Compound; Space group; Case; Theory; Remark; Calculated band gap [eV]
Ta4Al3C6; P63/mmc; -; PBEsol; -; 0.0
KH; Fm-3m; -; GW (G₀W₀@PBE); -; 6.1
TaNbN2; P-6m2; -2% biaxial strain in the (0001) plane; LDA; -; 0.0
HfSnO4; P-4m2; -; PBE0@PBE; -; 4.1
BiVC2; P63mc; -; PBE+D3(BJ); doubtful: the gap is so narrow that the bands may be crossed or inverted; 0.0
TiNb; Pm-3m; -; PBE; -; 0.0
Mg3ZnF8; C2/m; -; HSE06; -; 8.3
LaRe3Si2; P6/mmm; +3% biaxial strain in the (0001) plane, other dimensions held; PBEsol; -; 0.0